First-principles data

When Bi vacancy in BiScS3 (P21/m) is calculated with r2SCAN+rVV10 with HSE06 band edges (remark: further charges may be stable), the transition level above valence band (+3/+1) is 0.06 eV, the transition level below conduction band (+3/+1) is 1.76 eV, the transition level above valence band (+1/-1) is 0.66 eV, the transition level below conduction band (+1/-1) is 1.15 eV, the transition level above valence band (-1/-3) is 0.92 eV and the transition level below conduction band (-1/-3) is 0.90 eV.